[DFT-PBE] Cu₃TaSe₂S₂ [Cmm2, #35], +2% biaxial strain in the (001) plane: E(ε) − E(0) = 6.085 meV per atom, ⟨σ∥⟩ (tension positive) = 1.760 GPa
[PBE+D4] CaMg₂As₂ [P3̄m1, #164], -0.8% biaxial strain in the (0001) plane (remark: doubtful: the cell isn't fully relaxed): E(ε) − E(0) = -1.138 meV per atom, ⟨σ∥⟩ (tension positive) = -0.907 GPa